* the reaction Mo((CH3)3CN)2(CH3)Cl* → Mo((CH3)3CN)2Cl* + CH3* on Mo(110): optB88-vdW//rev-vdW-DF2 (remark: this method puts whole depositions too far uphill; a ligand is bound by another atom than usual) reaction energy (each species adsorbed separately) -0.33 eV
* hydroxylated α-cristobalite SiO2(101) with 4.9 single silanols per nm², etch step (*CH2)2(*O)SiF + HF(g) + H2O(g) → (*CH2)(*O)SiF2 + *CH3 + H2O(g) (HF breaking the Si-C back bond, with H2O as the proton's relay; CH2 in place of two of the site's O neighbours), surface area of 1.63 nm² per cell: transition-state theory on r2SCAN+rVV10 (remark: this method missed its lab check on barriers) log10 of the rate constant of crossing the barrier in s⁻¹ (from the adsorbed state, 25 °C) -21.7, log10 of the rate constant of crossing the barrier in s⁻¹ (from the adsorbed state, 250 °C) -7.3, log10 of the rate constant of crossing the barrier in s⁻¹ (from the adsorbed state, 600 °C) 0.4
* WCl(OH)⁺ formation from gas-phase WCl2(OH) (e⁻ + WCl2(OH) → WCl(OH)⁺ + Cl + 2e⁻): CCSD(T)//ωB97X-D3(BJ) (remark: not checked against measurements) thermochemical threshold energy at 0 K 11.69 eV
* gaseous SiMe3(nBu), name: butyltrimethylsilane: binary-encounter-Bethe (BEB) theory on Hartree-Fock orbitals with an ωB97M-V threshold (remark: not checked against measurements) total electron-impact ionization cross section at 70 eV 22.6 Å², total electron-impact ionization cross section at 100 eV 21.9 Å², total electron-impact ionization cross section at 200 eV 17.1 Å², total electron-impact ionization cross section at 500 eV 9.93 Å², total electron-impact ionization cross section at 1000 eV 5.98 Å²
* layered hexagonal AlN co-doped with 16.7 cat% Zn and 8.33 cat% Ta, held flat, stress-free, Al36Zn8Ta4N48 SQS supercell, one configuration: r²SCAN (remark: not checked against measurements) energy relative to the wurtzite phase 214.3 meV per formula unit
* pristine (-111) facet of m-HfO2, Cl atom (bonded to Hf of the surface) of reacted Si2Cl6 (split into Cl4Si2 (on Hf and O) and 2 × Cl (on Hf)), surface coverage 0.76 nm⁻²: r2SCAN on r2SCAN+rVV10 geometries (remark: other products may be lower) Bader charge of Cl (ground state) -0.71 e, Bader charge of Cl (with the core hole, counting its charge) 0.04 e, adsorbate's gain of Bader electrons with the core hole (which overstates the charge transfer) 0.21
* gas-phase reaction W(NEtMe)6 → WH(NEtMe)5 + MeN=CHMe: transition-state theory on r2SCAN-D4//PBE0-D3(BJ) (remark: not checked against measurements) log10 of the high-pressure rate constant in s⁻¹ (200 °C) -12.4, log10 of the high-pressure rate constant in s⁻¹ (300 °C) -7.9, log10 of the high-pressure rate constant in s⁻¹ (400 °C) -4.8
* gas-phase dissociative ionization e⁻ + Nb(NtBu)H2 → NbH2 + NtBu⁺ (rearranged) + 2 e⁻: PBE0-D3(BJ)//ωB97X-D3(BJ) (remark: not checked against measurements) thermochemical threshold energy at 0 K 11.41 eV
* SiIN(CH3)2(ads) → SiN(CH3)2(ads) + I(ads) on Si-terminated C54-phase TiSi2(111): RPBE//rev-vdW-DF2 (remark: not checked against measurements) reaction energy (each species adsorbed separately) 0.07 eV
* gas-phase reaction [Cu(OAc)]2 → 2 Cu(OAc): a collision-limit estimate on ωB97M(2)//PBE0-D3(BJ) (remark: not checked against measurements) log10 of an upper bound on the high-pressure rate constant in s⁻¹ (200 °C) -23.4, log10 of an upper bound on the high-pressure rate constant in s⁻¹ (300 °C) -15.8, log10 of an upper bound on the high-pressure rate constant in s⁻¹ (400 °C) -10.5
* Al+Nb co-substituted HfO2 with the tetragonal P42/nmc structure (cation-site fractions: 6.25% Al, 6.25% Nb), stress-free, Hf28Al2Nb2O64 SQS supercell, one configuration: HSE (remark: not checked against measurements; the tetragonal cell is distorted, and is tetragonal only on average; the cell is held, and may deform if free) mean optical permittivity 4.36
* transition state in the aqueous cleavage of the Si-Cl bond of Si(OSiH3)(OH)2-Cl (a cluster model of SiO2 with leftover Cl) by water, 3 further explicit waters, in pure water, direct path with no adduct; at this point: Si-O forms, Si-Cl breaks and H transfer: ωB97M-V/SMD//B3LYP-D4 Si-Cl Wiberg bond order (bond to the leaving group) 0.71, intrinsic atomic orbital charge on the central Si 1.77 e, intrinsic atomic orbital charge on the leaving Cl -0.45 e, Si-O Wiberg bond order (forming bond) 0.17
* SiO2 on Si(001) (model 3), Si atom (bonded to 3 Si at 2.35 to 2.41 Å; 0.0 Å from the defect's centre; 0.9 Å into the Si from the interface) at a Si dangling bond (backed by three Si) (charge 0; spin moment 1 μB; 0.9 Å into the Si from the interface) in a stack: HSE (remark: one small model of the interface) intrinsic-atomic-orbital (IAO) charge of Si (ground state) -0.02 e
* bare W(110), reaction Si2Cl6 → Si2Cl3* + Cl* + Cl* + Cl* (in which further bonds part too), 1.13 nm² cell: optB88-vdW//r2SCAN+rVV10 (remark: r2SCAN+rVV10 missed its lab check on barriers) transition-state energy (relative to the separated reactants) -0.57 eV
* bare Si(100) p(2×2) surface with tilted dimers, Ge atom (in Cl2Ge; bonded to 2 Cl, and to Si of the surface) of reacted GeCl4 (split into Cl2Ge (on Si) and 2 × Cl (on Si)), surface coverage 0.85 nm⁻²: PBEsol ΔSCF on r2SCAN+rVV10 geometries (remark: its lab check passed, but had no case like this; a 3p hole stands in for the 3d one; other products may be lower; less sure, as electrons probably drifted into a level that the hole pulls down) core-level Ge 3d5/2 binding energy (from the vacuum level of the adsorbate-free surface, calibrated to one measured line) 35.64 eV
* gas-phase dissociative ionization e⁻ + SiCl3(NEt2) → SiCl3 + NEt2⁺ (rearranged) + 2 e⁻: r2SCAN-D4//ωB97X-D3(BJ) (remark: not checked against measurements) thermochemical threshold energy at 0 K 9.02 eV
* reaction TiCpCl3(g) + 5/2 [AlI3]2(g) + 15/2 H2(g) → Al3Ti(s) + AlCp(g) + AlCl3(g) + 15 HI(g): rev-vdW-DF2 (remark: this method missed its lab check, putting depositions too far uphill) electronic reaction energy 17.06 eV, reaction free energy with each gas at 1 bar (200 °C) 12.17 eV, reaction free energy with each gas at 1 bar (300 °C) 11.28 eV, reaction free energy with each gas at 1 bar (400 °C) 10.41 eV
* amorphous In-Ga-Zn oxide (In:Ga:Zn = 3:2:1), Zn atom (bonded to 4 O at 1.90 to 2.08 Å), defect-free, quenched sample 1: r2SCAN with semicore states (remark: such values missed their lab check; a learned potential made the glass) quadrupole coupling C_Q of ⁶⁷Zn 21.2 MHz
* Zr_Mo in MoSi2(112) (tetragonal, Si-terminated, site depth 5.0 Å): r2SCAN+rVV10 on rescaled rev-vdW-DF2 geometries (remark: the same calculation in rev-vdW-DF2 missed its lab check on pure metals) substitution energy (Zr taken from solid Zr, Mo returned to solid Mo) 1.40 eV
* TiN(100) (clean surface), reaction [C4H9S]* + ZrCl4 → Cl* + [C4H9S]ZrCl3* at a full inhibitor layer of butanethiol (bound by BuSH → C4H9S* + ½ H2; 5.6 per nm²), less one molecule per cell,, in-plane cell area 1.78 nm², pressure of the gas 10 Pa: transition-state theory on r2SCAN+rVV10 (remark: not checked against measurements; from a constrained structure, not a true saddle; in the adsorbed product the ligand only bridges to the surface; other bonds change too; the reference layer relaxed to a lower form; with estimated vibrations) log10 of the reverse rate constant in s⁻¹ (250 °C) -5.3
* the reaction NHNH* → 2 NH* on Ir(211): optB88-vdW//rev-vdW-DF2 (remark: the same calculation in rev-vdW-DF2 missed its lab check) activation barrier from the adsorbed reactant 1.10 eV, energy of the transition state relative to the gas-phase reactant -1.86 eV
* Hf0.5Zr0.5O2 in the polar orthorhombic Pca2_1 structure with La replacing 6.25% of the cations and O vacancies on 1.56% (compensating) and 1.56% (uncompensated) of the O sites, stress-free, Hf15Zr15La2O62 SQS supercell, one configuration: r2SCAN+rVV10 effective coordination number of O 3.3, mean bond length of O 2.141 Å
* (0001) face of ruthenium with 25% of its hcp hollows filled by oxygen in a 2×2 superstructure, B atom (bonded to 4 H and B) of intact adsorbed B2H6, surface coverage 0.99 nm⁻²: PBEsol ΔSCF on r2SCAN+rVV10 geometries (remark: its lab check passed, but had no case like this; at best metastable, as a reacted form is lower) core-level B 1s binding energy (from the Fermi level, calibrated to one measured line) 189.30 eV
* reaction CoCl2* + H* → CoCl* + HCl* on the Al/Co-terminated CoAl(110) surface: r2SCAN+rVV10//rev-vdW-DF2 (remark: this method puts whole depositions too far uphill; the energy of spin polarization is rev-vdW-DF2's; the program warned about an electronic state; the slab's lower magnetic state isn't used) reaction energy (each species adsorbed separately) 1.89 eV
* substitutional Ti on the Zr site in the TiN(001)/m-ZrO2(010)/TiN(001) MIM stack, O-rich by 5.5 per nm², in the m-ZrO2 dielectric, 10.7 Å from the terminating plane of the electrode at interface 1, first shell of 7 O, density per area 9.2×10¹³ cm⁻²: LAK (remark: one site in one model; not checked against measurements) formation energy at the electrode's Fermi level (against hcp Ti and hcp Zr) 1.47 eV
* monoclinic HfO2(001) between TiN(111) electrodes, Ti atom (bonded to 3 N at 2.02 to 2.08 Å, 1 O at 2.18 Å and 1 Hf at 2.87 Å; in the electrode's outer plane) in a stack: LAK ΔSCF on r2SCAN geometries (remark: atoms' shifts narrowly missed their lab check; one small model of the interface) core-level Ti 2p3/2 binding energy (from the Fermi level, calibrated to one measured line) 454.29 eV, core-level Ti 2p binding-energy shift (relative to the mean line inside the electrode) -0.79 eV
* beta-gallium(III) oxide (C2/m, no. 12), C-for-Ga substitution, direction-averaged, carbon shifted off the tetrahedral gallium site on relaxation, defect charge +1, scattering by free electrons and holes ignored: r2SCAN + T-matrix and Boltzmann transport (remark: this method missed its lab check on dopants that give free carriers; the defect's scattering is probably a little low) threshold defect concentration (lowering the lattice thermal conductivity at 300 K by 10%) 4.2e+19 cm⁻³, threshold defect concentration (lowering the lattice thermal conductivity at 300 K by 50%) 6.8e+20 cm⁻³
* oxygen atom at a regular site near the amorphous Al2O3/amorphous InGaZnO4 interface, 3.9 Å into the amorphous InGaZnO4 from interface 2, total charge +1, reaction: O-H → H on another O, sought towards the channel's middle: r2SCAN + harmonic transition-state theory (remark: one path at one site in one model; may include a change elsewhere in the stack; the reactants have a lower arrangement; only H's modes are counted, with one too many at the saddle; no tunnelling; not checked against measurements) kinetic isotope effect on the forward rate, hydrogen over deuterium (at 125 °C) 1.9, kinetic isotope effect on the forward rate, hydrogen over deuterium (at 400 °C) 1.4
* AlN(10-10) with NH2 and H coadsorbed one per site on all first-layer Al and N atoms respectively, band of the Hf-Cl stretch of Cl bonded to Hf (one mode per cell) at the reacting site after the step N-H* + HfCl4 → N-HfCl3* + HCl, in-plane cell area of 0.9 nm²: GGA-PBEsol (remark: not checked against measurements; the product may have lower forms; less sure, as it couples to atoms that were held) infrared intensity (per cell, field normal to the surface) 29 km/mol
* solid Zn(tmeda)(C3F5O2)(Et) (C3F5O2 has SMILES O=C([O-])C(F)(F)C(F)(F)F), molecular crystal, space group P21/c, 4 formula units per primitive cell: r2SCAN-D4//rev-vdW-DF2 (remark: the same calculation in rev-vdW-DF2 missed its lab check on differences between like compounds) static sublimation energy (no vibrations) 118.0 kJ/mol, sublimation enthalpy at 298 K (estimated as the static energy minus 2RT) 113.0 kJ/mol, D4 dispersion part of the static sublimation energy 58.7 kJ/mol
* Al2O3/cation-terminated In0.5Ga0.5As(001), O atom (bonded to 3 Al at 1.75 to 1.87 Å; 1.4 Å into the amorphous Al2O3 from the interface) in a stack: HSE06 ΔSCF (remark: atoms' shifts narrowly missed their lab check; one small model of the interface; the alloy is an ordered stand-in) core-level O 1s binding-energy shift (relative to the mean line inside the amorphous Al2O3) -0.69 eV
* Si DB backed by three N atoms near the interface of Si3N4 with the polar faces of Al0.25Ga0.75N, 5.1 Å into the amorphous Si3N4 from interface 2, the N face, (000-1), of Al0.25Ga0.75N against Si3N4, total charge +1, reaction: Si-H + H on an anion → bare Si + H2: HSE06 + transition-state theory with a kT/h prefactor (remark: one path at one site in one model; the H2 is bound to the site; not checked against measurements) log10 of the zero-point-corrected reverse rate per second (at 125 °C) 5.3, log10 of the zero-point-corrected reverse rate per second (at 400 °C) 8.7